First-principles data

crystal & space group & system & functional & remark & result \\
\hline
cobalt monoaluminide & Pm-3m, #221 & V_Al–P complex, 8 Co and 6 Al around P, counting Al vacancy formation relative to pure Al, P supplied by PH3 with loss of H2 & r2SCAN+rVV10 on rescaled r2SCAN geometries & not checked against measurements; run without spin, though r2SCAN would give the crystal moments & E_sol (no ZPE) 0.89 eV; energy of solution corrected for zero-point vibrations using r2SCAN frequencies 0.70 eV \\
trimolybdenum silicide & Pm-3n, #223 & substitutional potassium on the silicon site, chemical-potential range limited by precipitation of the pure elements or by vacancies forming spontaneously, without other compounds as competing phases & RPBE on r2SCAN geometries & not checked against measurements & dissolution energy of K from bulk K (Mo-rich) 7.81 eV; dissolution energy of K from bulk K (Si-rich) 9.03 eV \\
an extra Ni atom in amorphous TiSi2O6 & - & charge +1, Fermi level at mid-gap, mean over cells' lowest sites & DD-PBE0 on r2SCAN geometries & not checked against measurements; a learned potential made the glass; the glass settled further in some cells & solution energy relative to a free Ni atom -3.62 eV \\
Ni2Si & Pnma & interstitial Cu & r²SCAN & not checked against measurements & dissolution energy of Cu, referenced to bulk Cu 3.74 eV \\
iridium dioxide & P42/mnm, #136 & substitutional rhodium on the iridium site & optB86b-vdW on r2SCAN geometries & not checked against measurements & solution energy of Rh relative to bulk Rh and bulk Ir -0.20 eV \\
nickel disilicide & Fm-3m, #225 & V_Si–O complex, O with 1 Si and 2 Ni neighbors, incl. Si vacancy formation, μ_O from H2O with H2 as product, μ_Si from pure Si & r²SCAN & not checked against measurements & E_sol (no ZPE) 1.49 eV; E_sol (with ZPE) 1.26 eV \\
ruthenium monosilicide & Pm-3m, #221 & niobium interstitial & r²SCAN & not checked against measurements; it pushes an atom of Si off its site & dissolution energy of Nb, referenced to bulk Nb 7.08 eV \\
Ti5Si3 & P63/mcm & F trapped at a vacancy of Ti, the lowest of the inequivalent Ti sites, F next to 5 Ti, including the vacancy's formation, F taken from HF with release of H2, removed Ti referred to the pure element & r²SCAN & not checked against measurements; a site further from the vacancy may bind it more & E_sol (no ZPE) 1.55 eV; E_sol (with ZPE) 1.48 eV \\
zirconium boride & P6/mmm, #191 & substitutional scandium on the zirconium site, chemical-potential range limited by precipitation of the pure elements or by vacancies forming spontaneously, without other compounds as competing phases & optB86b-vdW on r2SCAN geometries & not checked against measurements; may not be converged with the cell's size & dissolution energy of Sc from bulk Sc (Zr-rich) 0.05 eV; dissolution energy of Sc from bulk Sc (B-rich) -3.10 eV \\
molybdenum monocarbide & P-6m2, #187 & rhodium interstitial & optB86b-vdW on r2SCAN geometries & not checked against measurements; it pushes an atom of C off its site & dissolution energy of Rh, referenced to bulk Rh 8.86 eV \\
amorphous GeS2 & - & one Cl2 molecule, at one cell's lowest site, centred 3.15 Å from the nearest atom of the undisturbed glass, closest contact Cl to S 3.07 Å & r2SCAN on r2SCAN+rVV10 geometries & not checked against measurements; a learned potential made the glass; for the intact gas, which may also react with the glass & gas insertion energy E_ins (w.r.t. the free gas, negative for binding) -0.14 eV \\
tungsten silicide & I4/mmm, #139 & substitutional niobium on the silicon site & r²SCAN & not checked against measurements; may not be converged with the cell's size & solution energy of Nb relative to bulk Nb and bulk Si 2.75 eV \\
added tungsten atom in amorphous SiO2 of normal density made by bond switching & - & q = +2, midgap Fermi level, mean over the most stable site in each supercell & DD-PBE0 on r2SCAN geometries & not checked against measurements; the glass is a bond-switching model & solution energy relative to a free W atom -2.05 eV \\
an extra Ir atom in amorphous LaAlO3 & - & charge -1, Fermi level at mid-gap, mean over cells' lowest sites & r2SCAN+rVV10 on r2SCAN geometries & not checked against measurements; a learned potential made the glass & E_sol (ref. bulk Ir) 3.61 eV; solution energy relative to a free Ir atom -3.97 eV \\
titanium monocarbide & Fm-3m, #225 & substitutional tin on the carbon site & PBEsol on r2SCAN geometries & not checked against measurements & solution energy of Sn relative to bulk Sn and diamond 6.40 eV \\
an extra Re atom in amorphous Ru37Ta37N26 & - & relaxed from the largest voids, mean over sites & PBEsol on r2SCAN geometries & not checked against measurements; a learned potential made the glass & E_sol (ref. bulk Re) 1.43 eV \\
dipalladium silicide & P-62m, #189 & substitutional zinc on the silicon site, most stable of the symmetry-inequivalent sites & optB86b-vdW on r2SCAN geometries & not checked against measurements & solution energy of Zn relative to bulk Zn and bulk Si 0.54 eV \\
platinum dialuminide & Fm-3m, #225 & oxygen interstitial, energetically most favorable site, gaseous O2 as the O reservoir & RPBE on rescaled r2SCAN geometries & not checked against measurements; the lowest interstitial has a host atom off its site, which may take a high barrier to reach; in the undisturbed crystal it would dissolve less, bind to vacancies more strongly and perhaps move faster & E_sol (no ZPE) -1.73 eV; energy of solution corrected for zero-point vibrations using r2SCAN frequencies -1.71 eV \\
Ta5N6 & P63/mcm, #193 & lanthanum interstitial & PBEsol on r2SCAN geometries & not checked against measurements & dissolution energy of La, referenced to bulk La 2.18 eV \\
trinickel silicide & Pm-3m, #221 & substitutional lanthanum on the silicon site, chemical-potential range limited by precipitation of the pure elements or by vacancies forming spontaneously, without other compounds as competing phases & RPBE on r2SCAN geometries & not checked against measurements & dissolution energy of La from bulk La (Ni-rich) 1.29 eV; dissolution energy of La from bulk La (Si-rich) 2.99 eV \\
AuAl2 & Fm-3m & Be on Al's site & optB86b-vdW on r2SCAN geometries & not checked against measurements & solution energy of Be relative to bulk Be and bulk Al 0.88 eV \\
Ti interstitial in a-Ru46W28N26 & - & largest interstitial voids as initial sites, relaxed, arithmetic mean over sites & r²SCAN & not checked against measurements; a learned potential made the glass; the glass settled further at some sites & E_sol (ref. bulk Ti) -1.76 eV \\
TaN & P-62m & In on Ta's site, the lowest of the inequivalent sites, rich limits set by the pure elements or spontaneous vacancies, ignoring other compounds & r²SCAN & not checked against measurements; may not be converged with the cell's size & dissolution energy of In from bulk In (Ta-rich) 4.07 eV; dissolution energy of In from bulk In (N-rich) 1.37 eV \\
Zr2Al2O7 (amorphous) & - & one Ne atom, at the minimum-energy site of one simulation cell, centre 2.55 Å from the closest atom of the guest-free glass, closest contact Ne···O = 2.59 Å & rev-vdW-DF2 on r2SCAN+rVV10 geometries & not checked against measurements; a learned potential made the glass & gas insertion energy E_ins (w.r.t. the free gas, negative for binding) 0.32 eV \\